Calculated properties

| formula | symmetry | case | functional | result |
|---|---|---|---|---|
| trigonal Ti2Ir3Al(10-10) slab | P-3m1 | - | DFT (r2SCAN) | surface energy γ 1.7 J/m^2 |
| tetragonal MgCd2Zn2Se5 | I-4m2 | - | r²SCAN+rVV10 | density 5.06 g/cm^3; energy relative to the most stable decomposition products 21 meV atom⁻¹; atomization energy per atom 3.03 eV atom⁻¹ |
| monoclinic Mo36N19 | Cm | neutral N monovacancy, N-rich chemical potentials | DFT (r2SCAN) | defect formation enthalpy ΔHf 0.5 eV |
| tetragonal BaFeO2 | P4/mmm | - | DFT (r2SCAN) | largest atom-resolved magnetic moment 3.32 μB; magnetisation μ0M 0.00 T; abs(P(EF)) 0.00 %; energy gain of the FM state over the most stable alternative spin configuration -119 meV per magnetic atom |
| orthorhombic RbF·H2O | Pmma | - | DFT (r2SCAN) | atomic volume 15 Å³ per atom |
| Ca3USi2O10 | C2/m | - | hybrid DFT (HSE06) | atomic volume 13 Å³ per atom |
| tetragonal LiIn2SbTe2 | I-4m2 | - | hybrid DFT (HSE06) | theoretical Eg^dir 1.14 eV; theoretical SOC-corrected band gap 0.88 eV |
| orthorhombic LiY8Cu3P4O8 | Aem2 | - | the study of doping limits (r²SCAN, against HSE06's band edges) | CBM energy minus n-type Fermi-level pinning energy 1.43 eV; p-type pinning energy relative to the VBM -1.30 eV |
| cubic La2Zr2O7 | Fd-3m | Cu interstitial | r²SCAN, against HSE06's band edges | donor ionization energy ΔED from the conduction band edge 1.12 eV; deepest defect transition level, from the nearer of the VBM and CBM 1.91 eV; acceptor ionization energy 4.49 eV |
| tolovkite (IrSbS) | P213 | - | hybrid DFT (HSE06) | theoretical Eg^dir 2.32 eV; theoretical SOC-corrected band gap 2.07 eV |
| tetragonal Ba3Sc2O5I2 | I4/mmm | - | r²SCAN+U ΔSCF, scaled to measurement | estimated energy of the first Ce³⁺ 4f–5d absorption band 3.22 eV |
| hexagonal PtTl(10-12) slab | P6/mmm | - | r²SCAN+rVV10 | work function 4.3 eV |
| orthorhombic MgTiPt2(001) slab | Pmmn | - | DFT (r2SCAN) | work function 4.2 eV |
| LiMg2Pd2 | I4/mmm | (001) surface | learned potential, on a structure that it relaxed and DFT didn't | E_ads(H) from an ML potential on its own relaxed geometry without DFT relaxation 0.09 eV; MLIP adsorption energy of CO at the MLIP-relaxed geometry, without DFT relaxation -0.22 eV; MLIP adsorption energy of H relative to that of CO (MLIP-relaxed structure, no DFT relaxation) 0.31 eV |
| orthorhombic Y4N2Te3 | Pnnm | - | DFT (r2SCAN) | total magnetic moment per atom 0.0 μB per atom |
| rhombohedral Y7Zr8N16 | R-3m | - | DFT-PBEsol | atomic volume 13 Å³ per atom |
| tetragonal SmRh4B4 | P42/nmc | - | DFT (r2SCAN) | heat of formation -0.6 eV atom⁻¹ |
| orthorhombic KNaB2Te2O10 | Pna21 | - | r²SCAN, harmonic | lowest zone-center optical phonon frequency from r2SCAN (imaginary modes shown as negative) 41 cm^-1; r2SCAN wavenumber of the highest optical mode at Γ excluding the non-analytical term 1060 cm^-1; lowest cell-doubling phonon frequency (r2SCAN, negative if imaginary) 49 cm^-1; frequency of the most unstable phonon mode from r2SCAN (negative, or 0 if all modes are stable) 0 cm^-1; phonon cutoff frequency from r2SCAN 1068 cm^-1; phonon DOS centroid (r2SCAN) 466 cm^-1 |
| trigonal Ta3Hg2C2 | P-3m1 | - | DFT (r2SCAN) | density 15.39 g/cm^3; atomization energy per atom 6.08 eV atom⁻¹; DOS at the Fermi level 0.413 per eV per atom |
| hexagonal MnNi5Ge3 | P63/mcm | - | DFT (r2SCAN) | largest atom-resolved magnetic moment 3.58 μB; magnetisation μ0M 0.41 T; abs(P(EF)) 1 %; energy gain of the FM state over the most stable alternative spin configuration 12 meV per magnetic atom |
| rhombohedral Sr6Mg2Sb2Te5 | R-3m | - | r²SCAN+rVV10 | density 4.65 g/cm^3; energy relative to the most stable decomposition products 0 meV atom⁻¹; atomization energy per atom 3.90 eV atom⁻¹ |
| cubic Ba4Sr5B6N12 | P-43m | - | a fit to the RPA's screening (on r²SCAN's bands) | reciprocal screening length 1.30 Å⁻¹ |
| Hf5H4S2 | I4/mmm | - | DFT (r2SCAN) | heat of formation -0.9 eV atom⁻¹ |
| monoclinic Ca3CoAs4O14 | C2 | neutral O monovacancy, O-rich chemical potentials | r²SCAN+U | defect formation enthalpy ΔHf 2.6 eV |